Calculated properties

According to r2SCAN+rVV10, Mo(CO)6 adsorbed on a full inhibitor layer of iodoethane (bound by EtI → C2H4* + I* + ½ H2; 2.7 per nm²), less one molecule per cell, on clean (110) surface of tungsten (1.48 nm² cell) (remark: the reference layer relaxed to a lower form) has a minimum O(molecule)–W(surface) distance of 2.21 Å, an elevation of the precursor's Mo above the highest non-hydrogen atom of the undisturbed layer of 3.0 Å and a total Bader charge of the adsorbed molecule of -0.21 e.